Compound, Case, Method, Remark, Arrhenius activation energy of molecular desorption at 250 °C [eV], log10 of the molecular desorption rate constant in s⁻¹ at 150 °C, log10 of the molecular desorption rate constant in s⁻¹ at 250 °C, log10 of the molecular desorption rate constant in s⁻¹ at 350 °C, log10 of the molecular desorption rate constant in s⁻¹ at 450 °C
a-SiO2 with a surface OH coverage of 4.1 per nm², "trichloro(propyl)silane adsorbed, 1.45 nm² cell", transition-state theory on optB88-vdW//r2SCAN+rVV10, not checked against measurements; one patch of a glass that a learned potential made; the slab has a lower form, 0.98, 6.0, 8.2, 9.7, 10.8